First-principles data

compound; case; theory; remark; result
clean amorphous HfO2; "MoO2Cl2 adsorbed on a full inhibitor layer of aniline (bound by aniline → C6H6N* + H*; 1.7 per nm²), less one molecule per cell,, 1.19 nm² cell"; transition-state theory on HSE06-D3(BJ)//r²SCAN+rVV10; "not checked against measurements; one patch of a glass that a learned potential made; the reference layer relaxed to a lower form; with estimated vibrations"; "Arrhenius activation energy of molecular desorption (400 °C) 2.48 eV; log10 of the rate constant of molecular desorption in s⁻¹ (250 °C) -6.8; log10 of the rate constant of molecular desorption in s⁻¹ (400 °C) -1.5; log10 of the rate constant of molecular desorption in s⁻¹ (550 °C) 1.9"
non-crystalline SiO2 with 4.1 surface OH groups per square nanometer; "reaction O-[C10H23Si]* + HfCl4 → O-HfCl3* + [C10H23Si]Cl at a full inhibitor layer of (dimethylamino)dimethyl(octyl)silane (bound by SiMe2(nOct)(NMe2) + H* → SiC10H23* + C2H7N; 2.8 per nm²), less one molecule per cell,, 1.45 nm² cell"; ωB97M-V//r²SCAN+rVV10; "not checked against measurements; one patch of a glass that a learned potential made; the reference layer relaxed to a lower form; the slab has a lower form"; reaction energy (from the separated reactants to the adsorbed products) -0.39 eV
bare Co(0001) surface; "reaction CoCp2 → C10H9Co* + H* (by C-H scission; CoCp2 = bis(cyclopentadienyl)cobalt) at a full inhibitor layer of butanethiol (bound by BuSH → C4H9S* + ½ H2; 6.1 per nm²), less one molecule per cell,, 1.47 nm² cell"; optB88-vdW//r²SCAN+rVV10; "not checked against measurements; a higher saddle may lie on the way; an unconfirmed saddle"; "transition-state energy (relative to the separated reactants) 0.82 eV; shift of the transition-state energy by the inhibitor (inhibited less uninhibited surface, each at its best site) 1.84 eV"
bare Cu(111) surface; "reaction HfCp2Me2 → HfC11H13* + CH3* (HfCp2Me2 = bis(cyclopentadienyl)dimethylhafnium) at a full inhibitor layer of acetic acid (bound by AcOH → C2H3O2* + ½ H2; 6.7 per nm²), less one molecule per cell,, 1.48 nm² cell, gas at 10 Pa"; transition-state theory on rev-vdW-DF2//r²SCAN+rVV10; "not checked against measurements; an unconfirmed saddle; the inhibitors move aside, over an unknown barrier; with estimated vibrations"; "log10 of the net rate per site in s⁻¹, ignoring competing reactions (150 °C) -20.1; log10 of the net rate per site in s⁻¹, ignoring competing reactions (250 °C) -16.6; log10 of the net rate per site in s⁻¹, ignoring competing reactions (350 °C) -14.2"
clean TiN(100); "reaction Mo(CO)6 → Mo(CO)5* + CO* at a full inhibitor layer of trichloro(propyl)silane (bound by Si(nPr)Cl3 → SiC3H7Cl2* + Cl*; 1.7 per nm²), less one molecule per cell,, 1.78 nm² cell, gas at 10 Pa"; transition-state theory on rev-vdW-DF2//r²SCAN+rVV10; "not checked against measurements; its electronic state is in doubt; the product can fall back, so it assumes a further step that takes 1 s; with estimated vibrations"; "log10 of the net rate per site in s⁻¹, ignoring competing reactions (150 °C) -11.6; log10 of the net rate per site in s⁻¹, ignoring competing reactions (250 °C) -12.4; log10 of the net rate per site in s⁻¹, ignoring competing reactions (350 °C) -13.0"
β-Si3N4(0001) with 6.0 OH and 6.0 NH per nm², carrying the product of O-H* + Ru(EtCp)(NC4H4) → O-Ru(EtCp)* + pyrrole; reaction Ru(EtCp)* + H2 → RuH* + EtCpH, 1.50 nm² cell; r²SCAN+rVV10; "not checked against measurements; a spin crossing wasn't calculated; the saddle may be that of another motion; the slab has a lower form"; "activation barrier (from the adsorbed state) 4.21 eV; transition-state energy (relative to the separated reactants) 3.59 eV"
pristine cubic TaN(100), distorted; "reaction C2H3O2* → CH3* + CO2 at a full inhibitor layer of acetic acid (bound by AcOH → C2H3O2* + ½ H2; 5.2 per nm²), 1.54 nm² cell"; r²SCAN+rVV10; "this method missed its lab check on layers' densities and losses; a structure isn't fully relaxed; the ideal slab's distortion is peculiar to this cell"; "reaction energy (to the separated products) 2.82 eV; desorption energy of the gaseous product 0.68 eV"
amorphous MoO3 with 4.1 × 10¹⁴ OH/cm² (model of Mo native oxide); "bis(ethylcyclopentadienyl)ruthenium adsorbed on a full inhibitor layer of bis(dimethylamino)dimethylsilane (bound by SiMe2(NMe2)2 + H* → SiC4H12N* + C2H7N; 2.0 per nm²), 1.46 nm² cell"; transition-state theory on HSE06-D3(BJ)//r²SCAN+rVV10; "not checked against measurements; one patch of a glass that a learned potential made; with estimated vibrations"; "Arrhenius activation energy of molecular desorption (250 °C) 0.69 eV; log10 of the rate constant of molecular desorption in s⁻¹ (150 °C) 9.9; log10 of the rate constant of molecular desorption in s⁻¹ (250 °C) 11.5; log10 of the rate constant of molecular desorption in s⁻¹ (350 °C) 12.6"
bare Ru(0001) surface; "reaction [C2H3O2]* + Ru(cymene)(chd) → [C2H3O2]Ru(cymene)* + chd (Ru(cymene)(chd) = (1,3-cyclohexadiene)(p-cymene)ruthenium) at a full inhibitor layer of acetic acid (bound by AcOH → C2H3O2* + ½ H2; 7.6 per nm²), 1.57 nm² cell, gas at 10 Pa"; transition-state theory on optB88-vdW//r²SCAN+rVV10; "not checked against measurements; a spectator ligand has slipped on or left its metal; from a constrained structure, not a true saddle; the constraint may raise the top; with estimated vibrations"; "log10 of the net rate per site in s⁻¹, ignoring competing reactions (150 °C) -29.5; log10 of the net rate per site in s⁻¹, ignoring competing reactions (250 °C) -23.7; log10 of the net rate per site in s⁻¹, ignoring competing reactions (350 °C) -20.0"
clean amorphous Al2O3; "reaction [C6H6N]* + HfCl4 → Cl* + [C6H6N]HfCl3 at a full inhibitor layer of aniline (bound by aniline → C6H6N* + H*; 2.7 per nm²), less one molecule per cell,, 1.11 nm² cell, gas at 10 Pa"; transition-state theory on optB88-vdW//r²SCAN+rVV10; "not checked against measurements; from a constrained structure, not a true saddle; one patch of a glass that a learned potential made; the products lie above the transition state; with estimated vibrations"; log10 of the rate constant of the reaction from the adsorbed state in s⁻¹ (250 °C) -3.2
wurtzite CoO(0001) with 5.7 bridging OH per nm² (a model of cobalt's native oxide); "reaction [C4H9O3P]H* + MoO2Cl2 → [C4H9O3P]MoOCl2(OH)* at a full inhibitor layer of butylphosphonic acid (bound by BuPO3H2 → PC4H10O3* + H*; 2.8 per nm²), 1.40 nm² cell, gas at 10 Pa"; transition-state theory on rev-vdW-DF2//r²SCAN+rVV10; "not checked against measurements; a chelated product may be lower; its electronic state is in doubt; the product can fall back, so it assumes a further step that takes 1 s; this method nearly closes the oxide's gap; with estimated vibrations"; "log10 of the net rate per site in s⁻¹, ignoring competing reactions (250 °C) -5.2; log10 of the net rate per site in s⁻¹, ignoring competing reactions (400 °C) -6.9; log10 of the net rate per site in s⁻¹, ignoring competing reactions (550 °C) -7.9"
(110) face of silicon in which every outermost atom carries one hydrogen atom; methoxo(methyl)bis(methylcyclopentadienyl)hafnium adsorbed, 1.25 nm² cell; transition-state theory on optB88-vdW//r²SCAN+rVV10; not checked against measurements; "log10 of the rate constant of molecular desorption in s⁻¹ (150 °C) 9.6; log10 of the rate constant of molecular desorption in s⁻¹ (250 °C) 11.3; log10 of the rate constant of molecular desorption in s⁻¹ (350 °C) 12.4; log10 of the rate constant of molecular desorption in s⁻¹ (450 °C) 13.1"
bare W(110); "reaction C3H7O* + H2O → iPrOH + OH* at a full inhibitor layer of isopropanol (bound by iPrOH → C3H7O* + ½ H2; 4.0 per nm²), 1.48 nm² cell"; r²SCAN+rVV10; "this method missed its lab check on layers' densities and losses; the top comes before the co-reactant splits"; transition-state energy (relative to the separated reactants) -0.28 eV
Si0.5Ge0.5(100) with OH on each dimer's Si and H on its Ge, on alternate sides of the row; inhibitor layer of butanethiol (bound by BuSH → C4H9S* + H*, opening a bond of the surface), 1.22 nm² cell; r²SCAN+rVV10; "this method missed its lab check on layers' densities and losses; this layer may not form"; reaction energy per added molecule (from 0 to 0.8 per nm²) -0.94 eV
bare Pt(111) surface; "reaction Hf(NMe2)4 → C8H23HfN4* + H* (by C-H scission; Hf(NMe2)4 = tetrakis(dimethylamido)hafnium) at a full inhibitor layer of pyridine (bound by pyridine → C5H4N* + ½ H2; 4.2 per nm²), 1.67 nm² cell, gas at 10 Pa"; transition-state theory on rev-vdW-DF2//r²SCAN+rVV10; "not checked against measurements; no saddle was found; the inhibitors move aside, over an unknown barrier; the products lie above the transition state; with estimated vibrations"; log10 of the reaction probability per collision (250 °C) -18.9
bare Ir(111); reaction MoF6 → MoF5* + F*, 1.02 nm² cell; optB88-vdW//r²SCAN+rVV10; "r2SCAN+rVV10 missed its lab check on barriers; a higher saddle may lie on the way; the adsorbed molecule has a nearly broken bond; the saddle may be that of another motion"; activation barrier (from the adsorbed state) 0.22 eV
GaN(0001) with θ(OH) = 0.75 and θ(H2O) = 0.25 per top-layer Ga atom; reaction O-H* + Ru(EtCp)2 → O-Ru(EtCp)* + EtCpH (Ru(EtCp)2 = bis(ethylcyclopentadienyl)ruthenium), 1.05 nm² cell, gas at 10 Pa; transition-state theory on optB88-vdW//r²SCAN+rVV10; "r2SCAN+rVV10 missed its lab check on sticking probabilities; a lower path may exist; the polar slab has an unscreened field; the slab has a lower form"; "log10 of the net rate per site in s⁻¹, ignoring competing reactions (150 °C) -17.9; log10 of the net rate per site in s⁻¹, ignoring competing reactions (250 °C) -14.8; log10 of the net rate per site in s⁻¹, ignoring competing reactions (350 °C) -12.6; log10 of the net rate per site in s⁻¹, ignoring competing reactions (450 °C) -11.0"
bare Mo(110) surface; "reaction Ta(NtBu)(NMe2)3 → Ta(NtBu)(NMe2)2* + NMe2* (Ta(NtBu)(NMe2)3 = (tert-butylimido)tris(dimethylamido)tantalum) at a full inhibitor layer of butanethiol (bound by BuSH → C4H9S* + ½ H2; 5.9 per nm²), less one molecule per cell,, 1.54 nm² cell"; optB88-vdW//r²SCAN+rVV10; "not checked against measurements; from a constrained structure, not a true saddle; the inhibitors move aside, over an unknown barrier"; "transition-state energy (relative to the separated reactants) 5.17 eV; shift of the transition-state energy by the inhibitor (inhibited less uninhibited surface, each at its best site) 8.62 eV"
hydroxylated wurtzite ZnO(0001), with 5.6 bridging OH per nm²; reaction O-H* + Ru(dmbd)(CO)3 → O-Ru(CO)3(dmbd·H)* (Ru(dmbd)(CO)3 = tricarbonyl(2,3-dimethylbutadiene)ruthenium), 1.08 nm² cell; r²SCAN+rVV10; "this method missed its lab check on barriers; a lower path may exist; the polar slab has an unscreened field"; transition-state energy (relative to the separated reactants) 0.83 eV
amorphous Si2N2O with 1.7 NH2, 3.4 OH and 3.4 NH per nm²; "reaction O-H* + Ru(EtCp)2 → O-Ru(EtCp)* + EtCpH (Ru(EtCp)2 = bis(ethylcyclopentadienyl)ruthenium) at a full inhibitor layer of (dimethylamino)trimethylsilane (bound by SiMe3(NMe2) + H* → SiC3H9* + C2H7N; 2.5 per nm²), less one molecule per cell,, 1.18 nm² cell, gas at 10 Pa"; transition-state theory on r²SCAN+rVV10; "not checked against measurements; its edge-sharing tetrahedra may be unusually reactive; one patch of a glass that a learned potential made; the slab has a lower form; with estimated vibrations"; "Arrhenius activation energy of the reaction from the adsorbed state (250 °C) 2.65 eV; log10 of the prefactor of the reaction from the adsorbed state in s⁻¹ (250 °C) 12.8; log10 of the rate constant of the reaction from the adsorbed state in s⁻¹ (250 °C) -12.7; log10 of the reverse rate constant in s⁻¹ (250 °C) 9.1; log10 of the reaction probability per collision (250 °C) -24.5"
hydroxylated monoclinic ZrO2(-111) facet bearing 4.5 bridging OH groups per square nanometer; "reaction [C2H5O]* + Ru(tmm)(CO)3 → [C2H5O]Ru(tmm)(CO)2* + CO (Ru(tmm)(CO)3 = tricarbonyl(trimethylenemethane)ruthenium) at a full inhibitor layer of ethanol (bound by EtOH + OH* → C2H5O* + H2O; 4.5 per nm²), less one molecule per cell,, 1.33 nm² cell"; HSE06-D3(BJ)//r²SCAN+rVV10; not checked against measurements; "reaction energy (from the separated reactants to the adsorbed products) 0.77 eV; reaction energy (from the separated reactants to the separated products) 0.84 eV"